Calculated properties

formula & space group & case & functional & remark & result \\
\hline
H-doped ZnO (P63mc, 2.78% of O sites substituted, 1.2×10²¹ cm⁻³) & - & ordered neutral dopants, r2SCAN lattice parameters of the pristine host, site symmetry 3m, spin-orbit coupling neglected & r2SCAN & not checked against measurements; another form is close in energy, and other methods may prefer it & electron–dopant coupling strength (RMS matrix element × cell volume, Δk = 0.60 Å⁻¹, 1.05 eV from the CB edge) 150 eV Å³ \\
the gas-phase ion-pair formation e⁻ + NEt → CH3CHN⁺ (rearranged) + H⁻ + e⁻ & - & parent molecule: ethylnitrene & ωB97M-V//ωB97X-D3(BJ) & not checked against measurements & E$_{th}$ (thermochemical, 0 K) 6.92 eV \\
EtCpH adsorbed on Co/Si-terminated CoSi2(110) & - & EtCpH: 1-ethylcyclopentadiene & r²SCAN+rVV10//rev-vdW-DF2 & the same calculation in rev-vdW-DF2 missed its lab check on binding energies & ΔG$_{ads}$ (harmonic approximation, 200 °C, 10 Pa) -0.39 eV; ΔG$_{ads}$ (harmonic approximation, 300 °C, 10 Pa) -0.06 eV; ΔG$_{ads}$ (harmonic approximation, 400 °C, 10 Pa) 0.26 eV \\
amorphous In-Zn oxide (In:Zn = 1:1) & - & O atom (neighbours Zn at 1.91 Å (which has 4 O), In at 2.15 Å (5 O), In at 2.19 Å (6 O), In at 2.20 Å (6 O)), defect-free, quenched sample 3 & r2SCAN & not checked against measurements; a learned potential made the glass & initial-state O 1s core-level binding energy shift relative to the O average in the defect-free film 0.23 eV \\
monoclinic (P21/c) ZrO2 with Ti on 6.25% of the cation sites & - & clamped to the polar phase's (001) plane at +2% biaxial strain, in its own lowest orientation, one quasi-random Zr30Ti2O64 cell & r²SCAN+rVV10 & not checked against measurements & energy difference from the polar Pca2_1 film, E − E$_{film}$(Pca2_1) -62.1 meV per formula unit \\
the gas-phase dissociative ionization e⁻ + Nb(NH2)3 → Nb(NH2)2 + NH2⁺ + 2 e⁻ & - & - & r²SCAN-D4//ωB97X-D3(BJ) & not checked against measurements & E$_{th}$ (thermochemical, 0 K) 14.84 eV \\
ordered Ga$_{0.125}$Al$_{0.875}$N & Cm & point defect $\mathrm{Mo_{Ga}}$, atomically ordered alloy, each species in equilibrium with its pure elemental phase & HSE06 & a hybrid suits this metal reservoir poorly; not checked against measurements & defect formation energy with E$_F$ halfway between the VBM and CBM 2.58 eV; equilibrium charge state for a mid-gap Fermi level 1 e; defect formation energy at the valence band maximum (q = +3) -2.56 eV; defect formation energy at the valence band maximum (q = +2) -1.60 eV; defect formation energy at the valence band maximum (q = +1) -0.04 eV; defect formation energy at the valence band maximum (q = 0) 3.70 eV \\
gaseous RhCp(CNMe) & - & name: (cyclopentadienyl)(methyl isocyanide)rhodium & r²SCAN-D4//ωB97X-D3(BJ) & the singlet is spin-contaminated, so the true gap may differ much; a ground state's spin is unsure & electronic energy of the singlet state with respect to the triplet state 0.08 eV \\